crystal	symmetry	system	theory	total magnetic moment per atom [μB per atom]
Co3PtNi3	P63/m	(0001) surface, 4.1 Å film	DFT-PBEsol	1.17